Calculated properties

Compound, Symmetry, Functional, ΔHf [eV atom⁻¹]
La5Pb3Se, P63/mcm, r²SCAN, -1.2